DFT results

Task: estimate the G₀W₀@r²SCAN (with r²SCAN's spin-orbit coupling added) result for Cs2RbKI4 (R-3m).
Answer: calculated direct bandgap Eg,dir (G0W0 with SOC) 6.15 eV and calculated energy difference between the lowest direct and fundamental quasiparticle gaps (G₀W₀ including spin–orbit coupling) 0.00 eV

Q: What does G₀W₀@r²SCAN (with r²SCAN's spin-orbit coupling added) give for NaBiS2 (C2/c, No. 15)?
A: The calculated direct bandgap Eg,dir (G0W0 with SOC) is 0.92 eV and the calculated energy difference between the lowest direct and fundamental quasiparticle gaps (G₀W₀ including spin–orbit coupling) is 0.00 eV.

Q: What does G₀W₀@r²SCAN (with r²SCAN's spin-orbit coupling added) give for RbSb3O4I2 (P1, No. 1)?
A: The calculated direct bandgap Eg,dir (G0W0 with SOC) is 4.10 eV and the calculated energy difference between the lowest direct and fundamental quasiparticle gaps (G₀W₀ including spin–orbit coupling) is 0.12 eV.

Q: What does G₀W₀@r²SCAN (with r²SCAN's spin-orbit coupling added) give for Rb2SiH6 (Fm-3m)?
A: The calculated direct bandgap Eg,dir (G0W0 with SOC) is 5.27 eV and the calculated energy difference between the lowest direct and fundamental quasiparticle gaps (G₀W₀ including spin–orbit coupling) is 0.42 eV.

Q: What does G₀W₀@r²SCAN (with r²SCAN's spin-orbit coupling added) give for ordered Na0.5Li1.5ZnI4 (R-3m, No. 166)?
A: The calculated direct bandgap Eg,dir (G0W0 with SOC) is 3.95 eV and the calculated energy difference between the lowest direct and fundamental quasiparticle gaps (G₀W₀ including spin–orbit coupling) is 0.00 eV.

Q: What does G₀W₀@r²SCAN (with r²SCAN's spin-orbit coupling added) give for NbVO5 (P4, No. 75)?
A: The calculated direct bandgap Eg,dir (G0W0 with SOC) is 3.54 eV and the calculated energy difference between the lowest direct and fundamental quasiparticle gaps (G₀W₀ including spin–orbit coupling) is 0.00 eV.

Q: What does G₀W₀@r²SCAN (with r²SCAN's spin-orbit coupling added) give for Ba2InTaO6 (Fm-3m, No. 225)?
A: The calculated direct bandgap Eg,dir (G0W0 with SOC) is 6.34 eV and the calculated energy difference between the lowest direct and fundamental quasiparticle gaps (G₀W₀ including spin–orbit coupling) is 0.00 eV.

Task: estimate the G₀W₀@r²SCAN (with r²SCAN's spin-orbit coupling added) result for RbGa3 (I-4m2, No. 119).
Answer: calculated direct bandgap Eg,dir (G0W0 with SOC) 0.73 eV and calculated energy difference between the lowest direct and fundamental quasiparticle gaps (G₀W₀ including spin–orbit coupling) 0.19 eV

Q: What does G₀W₀@r²SCAN (with r²SCAN's spin-orbit coupling added) give for SnICl (Pca21)?
A: The calculated direct bandgap Eg,dir (G0W0 with SOC) is 3.70 eV and the calculated energy difference between the lowest direct and fundamental quasiparticle gaps (G₀W₀ including spin–orbit coupling) is 0.03 eV.

Q: What does G₀W₀@r²SCAN (with r²SCAN's spin-orbit coupling added) give for Ca(OH)I (P63mc, No. 186)?
A: The calculated direct bandgap Eg,dir (G0W0 with SOC) is 5.24 eV and the calculated energy difference between the lowest direct and fundamental quasiparticle gaps (G₀W₀ including spin–orbit coupling) is 0.00 eV.

Q: What does G₀W₀@r²SCAN (with r²SCAN's spin-orbit coupling added) give for CsSbAsF7 (P1)?
A: The calculated direct bandgap Eg,dir (G0W0 with SOC) is 8.19 eV and the calculated energy difference between the lowest direct and fundamental quasiparticle gaps (G₀W₀ including spin–orbit coupling) is 0.27 eV.

Q: What does G₀W₀@r²SCAN (with r²SCAN's spin-orbit coupling added) give for cubic Li3Bi?
A: The calculated direct bandgap Eg,dir (G0W0 with SOC) is 1.47 eV and the calculated energy difference between the lowest direct and fundamental quasiparticle gaps (G₀W₀ including spin–orbit coupling) is 0.81 eV.

Task: estimate the G₀W₀@r²SCAN result for LiBe2BS4 (I-42m, No. 121).
Answer: calculated direct bandgap Eg,dir (G0W0 with SOC) 4.50 eV and calculated energy difference between the lowest direct and fundamental quasiparticle gaps (G₀W₀ including spin–orbit coupling) 0.00 eV

Task: estimate the G₀W₀@r²SCAN (with r²SCAN's spin-orbit coupling added) result for BaAlH5 (Pna21, No. 33).
Answer: calculated direct bandgap Eg,dir (G0W0 with SOC) 4.86 eV and calculated energy difference between the lowest direct and fundamental quasiparticle gaps (G₀W₀ including spin–orbit coupling) 0.18 eV

Task: estimate the G₀W₀@r²SCAN (with r²SCAN's spin-orbit coupling added) result for Tl4SrV2O8 (I41/a, No. 88).
Answer: calculated direct bandgap Eg,dir (G0W0 with SOC) 4.42 eV and calculated energy difference between the lowest direct and fundamental quasiparticle gaps (G₀W₀ including spin–orbit coupling) 0.07 eV

Task: estimate the G₀W₀@r²SCAN (with r²SCAN's spin-orbit coupling added) result for t-Na3SbS4.
Answer: calculated direct bandgap Eg,dir (G0W0 with SOC) 3.86 eV and calculated energy difference between the lowest direct and fundamental quasiparticle gaps (G₀W₀ including spin–orbit coupling) 0.00 eV

Q: What does G₀W₀@r²SCAN (with r²SCAN's spin-orbit coupling added) give for Pb2(CO3)Br2 (P4/mbm)?
A: The calculated direct bandgap Eg,dir (G0W0 with SOC) is 3.95 eV and the calculated energy difference between the lowest direct and fundamental quasiparticle gaps (G₀W₀ including spin–orbit coupling) is 0.00 eV.

Q: What does G₀W₀@r²SCAN give for Li3VS4 (Pmn21, No. 31)?
A: The calculated direct bandgap Eg,dir (G0W0 with SOC) is 3.31 eV and the calculated energy difference between the lowest direct and fundamental quasiparticle gaps (G₀W₀ including spin–orbit coupling) is 0.15 eV.

Task: estimate the G₀W₀@r²SCAN (with r²SCAN's spin-orbit coupling added) result for CsIBr2 (R-3m, No. 166).
Answer: calculated direct bandgap Eg,dir (G0W0 with SOC) 4.25 eV and calculated energy difference between the lowest direct and fundamental quasiparticle gaps (G₀W₀ including spin–orbit coupling) 0.33 eV

Q: What does G₀W₀@r²SCAN (with r²SCAN's spin-orbit coupling added) give for Ga2SiHSe2 (P-3m1, No. 164)?
A: The calculated direct bandgap Eg,dir (G0W0 with SOC) is 2.10 eV and the calculated energy difference between the lowest direct and fundamental quasiparticle gaps (G₀W₀ including spin–orbit coupling) is 0.00 eV.

Task: estimate the G₀W₀@r²SCAN (with r²SCAN's spin-orbit coupling added) result for Li2CaGeO4 (Pmn21).
Answer: calculated direct bandgap Eg,dir (G0W0 with SOC) 7.22 eV and calculated energy difference between the lowest direct and fundamental quasiparticle gaps (G₀W₀ including spin–orbit coupling) 0.02 eV

Task: estimate the G₀W₀@r²SCAN (with r²SCAN's spin-orbit coupling added) result for BiF3 (P63/mmc, No. 194).
Answer: calculated direct bandgap Eg,dir (G0W0 with SOC) 6.71 eV and calculated energy difference between the lowest direct and fundamental quasiparticle gaps (G₀W₀ including spin–orbit coupling) 0.00 eV

Q: What does G₀W₀@r²SCAN (with r²SCAN's spin-orbit coupling added) give for KBaInI4 (I212121, No. 24)?
A: The calculated direct bandgap Eg,dir (G0W0 with SOC) is 4.70 eV and the calculated energy difference between the lowest direct and fundamental quasiparticle gaps (G₀W₀ including spin–orbit coupling) is 0.32 eV.

Task: estimate the G₀W₀@r²SCAN (with r²SCAN's spin-orbit coupling added) result for K2ZrTeO6 (Fm-3m).
Answer: calculated direct bandgap Eg,dir (G0W0 with SOC) 4.91 eV and calculated energy difference between the lowest direct and fundamental quasiparticle gaps (G₀W₀ including spin–orbit coupling) 0.05 eV

Q: What does G₀W₀@r²SCAN (with r²SCAN's spin-orbit coupling added) give for HgIn2Se4 (I-4, No. 82)?
A: The calculated direct bandgap Eg,dir (G0W0 with SOC) is 1.55 eV and the calculated energy difference between the lowest direct and fundamental quasiparticle gaps (G₀W₀ including spin–orbit coupling) is 0.00 eV.

Task: estimate the G₀W₀@r²SCAN (with r²SCAN's spin-orbit coupling added) result for Li3YBi2Se2S4 (P-3m1, No. 164).
Answer: calculated direct bandgap Eg,dir (G0W0 with SOC) 1.51 eV and calculated energy difference between the lowest direct and fundamental quasiparticle gaps (G₀W₀ including spin–orbit coupling) 0.04 eV

Q: What does G₀W₀@r²SCAN (with r²SCAN's spin-orbit coupling added) give for Te2SeO7 (Pmn21, No. 31)?
A: The calculated direct bandgap Eg,dir (G0W0 with SOC) is 5.27 eV and the calculated energy difference between the lowest direct and fundamental quasiparticle gaps (G₀W₀ including spin–orbit coupling) is 0.10 eV.

Q: What does G₀W₀@r²SCAN (with r²SCAN's spin-orbit coupling added) give for KTlBi2S4 (P2/m, No. 10)?
A: The calculated direct bandgap Eg,dir (G0W0 with SOC) is 0.79 eV and the calculated energy difference between the lowest direct and fundamental quasiparticle gaps (G₀W₀ including spin–orbit coupling) is 0.00 eV.

Q: What does G₀W₀@r²SCAN (with r²SCAN's spin-orbit coupling added) give for KGeSiH (P3m1, No. 156)?
A: The calculated direct bandgap Eg,dir (G0W0 with SOC) is 2.47 eV and the calculated energy difference between the lowest direct and fundamental quasiparticle gaps (G₀W₀ including spin–orbit coupling) is 0.00 eV.

Q: What does G₀W₀@r²SCAN (with r²SCAN's spin-orbit coupling added) give for AlTaO4 (I41md, No. 109)?
A: The calculated direct bandgap Eg,dir (G0W0 with SOC) is 4.88 eV and the calculated energy difference between the lowest direct and fundamental quasiparticle gaps (G₀W₀ including spin–orbit coupling) is 0.00 eV.

Task: estimate the G₀W₀@r²SCAN (with r²SCAN's spin-orbit coupling added) result for BiSbO3 (Cc, No. 9).
Answer: calculated direct bandgap Eg,dir (G0W0 with SOC) 3.69 eV and calculated energy difference between the lowest direct and fundamental quasiparticle gaps (G₀W₀ including spin–orbit coupling) 0.04 eV

Q: What does G₀W₀@r²SCAN (with r²SCAN's spin-orbit coupling added) give for YAc2ScO6 (R3, No. 146)?
A: The calculated direct bandgap Eg,dir (G0W0 with SOC) is 6.30 eV and the calculated energy difference between the lowest direct and fundamental quasiparticle gaps (G₀W₀ including spin–orbit coupling) is 0.00 eV.